DFT results

Q: What does rev-vdW-DF2 give for a lone Co adatom on the bare (001) facet of tetragonal W₂N (isotypic with β-Mo₂N) (remark: the surface is metastable, as it has a lower form)?
A: The nearest-neighbour distance to N at the saddle point for the most facile hop is 2.31 angstrom, the saddle-point height over the outermost atom of the clean surface, lowest-energy hopping path is 1.54 angstrom, the Bader charge at the transition state of the lowest-barrier hop is -0.14 e and the adatom spin moment magnitude (Hirshfeld) at the lowest-barrier hopping saddle point is 1.35 μ_B.

Task: estimate the r2SCAN+rVV10 result for a single Ag adatom on bare GaN(10-10).
Answer: nearest-neighbour distance to N at the saddle point for the most facile hop 2.64 angstrom, saddle-point height over the outermost atom of the clean surface, lowest-energy hopping path 1.55 angstrom, Bader charge at the transition state of the lowest-barrier hop 0.16 e and adatom spin moment magnitude (Hirshfeld) at the lowest-barrier hopping saddle point 0.39 μ_B

Task: estimate the rev-vdW-DF2 result for an isolated Mn adatom on clean β-Mo₂N(001).
Answer: nearest-neighbour distance to N at the saddle point for the most facile hop 2.40 angstrom, saddle-point height over the outermost atom of the clean surface, lowest-energy hopping path 1.74 angstrom, Bader charge at the transition state of the lowest-barrier hop 0.22 e and adatom spin moment magnitude (Hirshfeld) at the lowest-barrier hopping saddle point 4.18 μ_B

Q: What does rev-vdW-DF2 give for a single aluminum atom on the clean, distorted (100) face of cubic TaN (remark: a soft, vacancy-free slab, unlike the real crystal)?
A: The shortest distance to an N atom at the most stable adsorption site is 1.99 angstrom, the elevation above the unadsorbed surface's outermost atom at the energetically lowest site is 1.47 angstrom, the atoms-in-molecules (AIM) charge at the lowest-energy site is 0.43 e and the size of the adatom's Hirshfeld spin moment at its lowest-energy binding site is 0.00 μ_B.

Task: estimate the r2SCAN+rVV10 result for one adsorbed Co atom on the bare (101̄0) surface of AlN (remark: functionals disagree on its spin).
Answer: shortest distance to an N atom at the most stable adsorption site 1.92 angstrom, elevation above the unadsorbed surface's outermost atom at the energetically lowest site 1.59 angstrom, atoms-in-molecules (AIM) charge at the lowest-energy site -0.04 e and size of the adatom's Hirshfeld spin moment at its lowest-energy binding site 2.67 μ_B

Task: estimate the PBEsol result for a Ru self-adatom on Ru(0001) in the presence of 0.25 ML N (remark: functionals disagree on its spin; the added element's arrangement is assumed).
Answer: nearest-neighbour distance to N at the saddle point for the most facile hop 1.85 angstrom, saddle-point height over the outermost atom of the clean surface, lowest-energy hopping path 0.90 angstrom, Bader charge at the transition state of the lowest-barrier hop 0.32 e and adatom spin moment magnitude (Hirshfeld) at the lowest-barrier hopping saddle point 0.00 μ_B

Task: estimate the r2SCAN+rVV10 result for an isolated Ru atom on Cu(111) precovered with 1/4 monolayer of N (remark: the added element's arrangement is assumed).
Answer: nearest-neighbour distance to N at the saddle point for the most facile hop 1.72 angstrom, saddle-point height over the outermost atom of the clean surface, lowest-energy hopping path 0.85 angstrom, Bader charge at the transition state of the lowest-barrier hop 0.47 e and adatom spin moment magnitude (Hirshfeld) at the lowest-barrier hopping saddle point 1.15 μ_B

Q: What does r2SCAN+rVV10 give for an Ir self-adatom on Ir(111) in the presence of 0.25 ML N (remark: the added element's arrangement is assumed)?
A: The nearest-neighbour distance to N at the saddle point for the most facile hop is 1.87 angstrom, the saddle-point height over the outermost atom of the clean surface, lowest-energy hopping path is 0.94 angstrom, the Bader charge at the transition state of the lowest-barrier hop is 0.30 e and the adatom spin moment magnitude (Hirshfeld) at the lowest-barrier hopping saddle point is 0.00 μ_B.

Q: What does r2SCAN+rVV10 give for one adsorbed Ge atom on the bare (100) surface of TiN?
A: The shortest distance to an N atom at the most stable adsorption site is 1.94 angstrom, the elevation above the unadsorbed surface's outermost atom at the energetically lowest site is 1.78 angstrom, the atoms-in-molecules (AIM) charge at the lowest-energy site is -0.25 e and the size of the adatom's Hirshfeld spin moment at its lowest-energy binding site is 0.00 μ_B.

Q: What does RPBE give for an isolated Mo atom on Co(0001) precovered with 1/4 monolayer of N (remark: the added element's arrangement is assumed)?
A: The nearest-neighbour distance to N at the saddle point for the most facile hop is 1.81 angstrom, the saddle-point height over the outermost atom of the clean surface, lowest-energy hopping path is 0.86 angstrom, the Bader charge at the transition state of the lowest-barrier hop is 1.28 e and the adatom spin moment magnitude (Hirshfeld) at the lowest-barrier hopping saddle point is 0.03 μ_B.